Computed values

HSEsol run on HfPd₅Al (space group P4/mmm) finished: bulk modulus = 180 GPa
PET-OMat-S+D3(BJ) (machine-learned potential) run on KAlSe2 (space group C2/c) finished: bulk modulus = 19 GPa
MACE-MPA-0 (machine-learned potential) run on CoRhAs₂S₂ (space group P2₁) finished: bulk modulus = 151 GPa
PBEsol run on Sr5CaSn10 (space group Amm2) finished: bulk modulus = 37 GPa